Computed values

[CCSD(T)//ωB97X-D3(BJ)] gas-phase ion-pair formation e⁻ + AlMe2(Me-amd) → AlMe(Me-amd)⁺ + CH3⁻ + e⁻, Me-amd: N,N'-dimethylacetamidinato (remark: not checked against measurements): thermochemical threshold at 0 K = 8.53 eV